Calculated properties

Formula & Space group & Method & Index of refraction (n) & Birefringence δ \\
\hline
CoNb2O6 & P42/mnm & HSE06, on the structure from r2SCAN+U, of the electrons alone, at long wavelengths & 2.345 & 0.087 \\